DFT results

When dititanium nitride (Ti₂N) in P3̄m1, #164 (in the Hf₂N lattice) is calculated with DFT-PBEsol (remark: without LO-TO splitting), the highest optical phonon frequency at Γ is 480 cm-1.
Measurements on CsK2Sb (cubic, AlCu2Mn type, Fm-3m) find a band gap of 1.0 eV (p-type). When CsK2Sb in Fm-3m (-3% biaxial strain in the (001) plane) is calculated with DD-RSH-CAM, the calculated minimum direct band gap is 1.724 eV.
When Au3Al in P-6m2 is calculated with DFT-PBEsol, the phonon-limited in-plane resistivity ρab at 300 K is 10.04 uOhm cm, the ρc (phonon-limited, 300 K) is 8.407 uOhm cm, the e-ph coupling constant is 0.262 and the conduction-electron mean free path at 300 K is 17.76 nm.
When AlNbTiW in P4mm, #99 (external pressure of 7.5 GPa) is calculated with DFT (LDA), the D(E) averaged from about 0.2 eV below to about 0.2 eV above EF is 0.509 states/eV per atom and the mean Fermi velocity ⟨vF⟩ is 3.072 10⁵ m/s.
We ran DFT-r2SCAN on lead tetrafluoride (PbF₄) in Fdd2, #43 (in the ZrF₄ lattice) and found that its static εr is 16.
Experiment gives unstrained Sr2AlNbO6 (Fm-3m) a static permittivity of 19 (ceramic, at 8.3 GHz, sintered in oxygen). When strontium aluminum niobate (Sr₂AlNbO₆) in Fm3̄m, #225 (under uniaxial strain of +1.6% in the [110] direction) is calculated with r2SCAN+D3(BJ)-ATM, the static εr is 26.
We ran optB88-vdW on CuTa in Cmcm, #63 and found that its mean atomic volume is 15 A^3/atom.
When As₂In₄PSb in I4̄, #82 is calculated with optB88-vdW, the calculated energy band gap is 0.0 eV.